Simulation summary

Within r2SCAN meta-GGA, C replacing N at a mixed edge–screw threading dislocation with an a+c Burgers vector in hexagonal AlN in P6₃mc (1/3⟨11-23⟩ dislocation on (1-100), line parallel to [0001], energetically preferred core among those found, defect–defect distance along the line 10.0 Å) is found to have a distance from C to its nearest atom (at the core, charge -1) of 1.95 Å, a Löwdin charge of C (at the core, charge -1) of -1.11 e, a distance of its best site from the core's centre (charge -1) of 2.2 Å and an excess Voronoi volume of its best site in the clean core (charge -1) of -2.6 %.